## orthorhombic Zn₂CO₄ [Pnma, #62]
G0W0@r²SCAN results
calculated smallest vertical QP gap minus fundamental QP gap (G₀W₀ without e–h interaction): 0.04 eV